Computed values

Stillinger-Weber (force field) gives Hg$_{3}$Cd$_{3}$S$_{4}$Te$_{2}$ (space group P3m1) an elastic tensor component C$_{44}$ of 22.87 GPa, a ν$_{H}$ of 0.307, an aggregate compressional wave velocity V$_{P}$ of 3.587 km/s, a polycrystalline shear wave velocity of 1.891 km/s and a Debye temperature Θ$_{D}$ from the average sound velocity of 208.5 K.
MACE-MPA-0 (machine-learned potential) predicts that Nb4Ge2BC (space group P312) has an elastic tensor component C$_{44}$ of 129.6 GPa, a ν$_{H}$ of 0.289, an aggregate compressional wave velocity V$_{P}$ of 6.376 km/s, a polycrystalline shear wave velocity of 3.474 km/s and a Debye temperature Θ$_{D}$ from the average sound velocity of 471.9 K.
SevenNet-0+D3(BJ) (machine-learned potential) predicts that TiP$_{2}$O$_{6}$F$_{2}$ (space group P$\bar{3}$) has an elastic tensor component C$_{44}$ of 14.74 GPa and a ν$_{H}$ of 0.176.
PET-OMat-S (machine-learned potential) gives Sc$_{2}$ZnGeN$_{4}$ (space group I$\bar{4}$2m) an elastic tensor component C$_{44}$ of 60.57 GPa, a ν$_{H}$ of 0.330, an aggregate compressional wave velocity V$_{P}$ of 6.870 km/s, a polycrystalline shear wave velocity of 3.457 km/s and a Debye temperature Θ$_{D}$ from the average sound velocity of 487.7 K.
PET-OMat-S (machine-learned potential) predicts that Ba2In7Sn (space group P-4m2) has an elastic tensor component C$_{44}$ of 6.63 GPa, a ν$_{H}$ of 0.403, an aggregate compressional wave velocity V$_{P}$ of 2.627 km/s, a polycrystalline shear wave velocity of 1.060 km/s and a Debye temperature Θ$_{D}$ from the average sound velocity of 113.0 K.
PET-OMat-S (machine-learned potential) gives Pt$_{2}$Ru$_{5}$Si$_{2}$Ge$_{2}$ (space group P3m1) an elastic tensor component C$_{44}$ of 9.84 GPa and a ν$_{H}$ of 0.431.
SevenNet-l3i5 (machine-learned potential) gives Sn$_{2}$Cu$_{4}$MgSr (space group R$\bar{3}$m) an elastic tensor component C$_{44}$ of 14.64 GPa, a ν$_{H}$ of 0.409, an aggregate compressional wave velocity V$_{P}$ of 3.533 km/s, a polycrystalline shear wave velocity of 1.389 km/s and a Debye temperature Θ$_{D}$ from the average sound velocity of 175.2 K.
r2SCAN+D3(BJ) predicts that SnZr$_{2}$Se$_{6}$ (space group P$\bar{3}$1m) has an elastic tensor component C$_{44}$ of 8.57 GPa and a ν$_{H}$ of 0.254.
SevenNet-l3i5 (machine-learned potential) predicts that Ru$_{3}$MoSi$_{2}$ (space group P4/mmm) has an elastic tensor component C$_{44}$ of 71.51 GPa, a ν$_{H}$ of 0.384, an aggregate compressional wave velocity V$_{P}$ of 6.415 km/s, a polycrystalline shear wave velocity of 2.782 km/s and a Debye temperature Θ$_{D}$ from the average sound velocity of 393.0 K.
PET-OMat-S (machine-learned potential) predicts that In$_{2}$Ni$_{12}$VTa (space group I4/mmm) has an elastic tensor component C$_{44}$ of 99.58 GPa, a ν$_{H}$ of 0.305, an aggregate compressional wave velocity V$_{P}$ of 5.412 km/s, a polycrystalline shear wave velocity of 2.868 km/s and a Debye temperature Θ$_{D}$ from the average sound velocity of 413.1 K.
MACE-MPA-0 (machine-learned potential) predicts that Ir$_{8}$Hf (space group I4/mmm) has an elastic tensor component C$_{44}$ of 199.5 GPa, a ν$_{H}$ of 0.286, an aggregate compressional wave velocity V$_{P}$ of 5.191 km/s, a polycrystalline shear wave velocity of 2.844 km/s and a Debye temperature Θ$_{D}$ from the average sound velocity of 383.6 K.
EAM (force field) predicts that Al$_{2}$CoFe$_{4}$ (space group R$\bar{3}$m) has an elastic tensor component C$_{44}$ of 55.03 GPa, a ν$_{H}$ of 0.293, an aggregate compressional wave velocity V$_{P}$ of 5.922 km/s, a polycrystalline shear wave velocity of 3.203 km/s and a Debye temperature Θ$_{D}$ from the average sound velocity of 458.9 K.
PET-MAD-S 1.6+D3(BJ) (machine-learned potential) gives AuRbC$_{2}$ (space group P4/mmm) an elastic tensor component C$_{44}$ of 0.36 GPa and a ν$_{H}$ of 0.307.
PET-OMat-S (machine-learned potential) predicts that Ti$_{3}$TaP$_{2}$ (space group I4mm) has an elastic tensor component C$_{44}$ of 87.83 GPa, a ν$_{H}$ of 0.278, an aggregate compressional wave velocity V$_{P}$ of 6.321 km/s, a polycrystalline shear wave velocity of 3.505 km/s and a Debye temperature Θ$_{D}$ from the average sound velocity of 473.2 K.
PET-OMat-S (machine-learned potential) predicts that Al3NiRh (space group P3m1) has an elastic tensor component C$_{44}$ of 65.37 GPa, a ν$_{H}$ of 0.297, an aggregate compressional wave velocity V$_{P}$ of 6.388 km/s, a polycrystalline shear wave velocity of 3.430 km/s and a Debye temperature Θ$_{D}$ from the average sound velocity of 464.8 K.
PET-OMAD-S (machine-learned potential) gives Y$_{5}$CN$_{4}$ (space group I4/m) an elastic tensor component C$_{44}$ of 100.1 GPa, a ν$_{H}$ of 0.219, an aggregate compressional wave velocity V$_{P}$ of 7.071 km/s, a polycrystalline shear wave velocity of 4.240 km/s and a Debye temperature Θ$_{D}$ from the average sound velocity of 571.4 K.
GGA-PBEsol predicts that HfPtSi (space group P-62m) (on the lattice of TiPtSi) has an elastic tensor component C$_{44}$ of 156.9 GPa, a ν$_{H}$ of 0.309, an aggregate compressional wave velocity V$_{P}$ of 5.512 km/s, a polycrystalline shear wave velocity of 2.897 km/s and a Debye temperature Θ$_{D}$ from the average sound velocity of 394.6 K.
PET-OMat-S (machine-learned potential) gives Ti3NbCu2 (space group P4/mmm) an elastic tensor component C$_{44}$ of 48.41 GPa and a ν$_{H}$ of 0.411.
PET-MAD-S 1.6 (machine-learned potential) gives ordered Sr$_{0.8}$Ba$_{0.2}$S (space group I4/m) an elastic tensor component C$_{44}$ of 26.09 GPa, a ν$_{H}$ of 0.234, an aggregate compressional wave velocity V$_{P}$ of 5.049 km/s, a polycrystalline shear wave velocity of 2.975 km/s and a Debye temperature Θ$_{D}$ from the average sound velocity of 320.3 K.
SevenNet-l3i5 (machine-learned potential) gives BaIrSiO6 (space group P312) an elastic tensor component C$_{44}$ of 36.45 GPa, a ν$_{H}$ of 0.320, an aggregate compressional wave velocity V$_{P}$ of 5.173 km/s, a polycrystalline shear wave velocity of 2.661 km/s and a Debye temperature Θ$_{D}$ from the average sound velocity of 366.6 K.
MACE-MPA-0 (machine-learned potential) predicts that Sc$_{4}$AsTe$_{4}$ (space group I4/m) has an elastic tensor component C$_{44}$ of 24.04 GPa, a ν$_{H}$ of 0.223, an aggregate compressional wave velocity V$_{P}$ of 4.100 km/s, a polycrystalline shear wave velocity of 2.447 km/s and a Debye temperature Θ$_{D}$ from the average sound velocity of 267.9 K.
PET-OMat-S (machine-learned potential) predicts that PbGeS$_{2}$ (space group P4/mmm) has an elastic tensor component C$_{44}$ of 19.51 GPa, a ν$_{H}$ of 0.287, an aggregate compressional wave velocity V$_{P}$ of 4.182 km/s, a polycrystalline shear wave velocity of 2.285 km/s and a Debye temperature Θ$_{D}$ from the average sound velocity of 263.1 K.
SevenNet-l3i5 (machine-learned potential) predicts that Ba2CuO2F2 (space group I4/mmm) has an elastic tensor component C$_{44}$ of 25.37 GPa, a ν$_{H}$ of 0.296, an aggregate compressional wave velocity V$_{P}$ of 4.599 km/s, a polycrystalline shear wave velocity of 2.477 km/s and a Debye temperature Θ$_{D}$ from the average sound velocity of 323.1 K.
SevenNet-l3i5 (machine-learned potential) gives Ga$_{5}$N$_{3}$P$_{2}$ (space group R3m) an elastic tensor component C$_{44}$ of 43.88 GPa, a ν$_{H}$ of 0.311, a theoretical Vickers hardness (H$_{v}$, empirical model) of 6.543 GPa, an aggregate compressional wave velocity V$_{P}$ of 5.632 km/s, a polycrystalline shear wave velocity of 2.948 km/s and a Debye temperature Θ$_{D}$ from the average sound velocity of 397.4 K.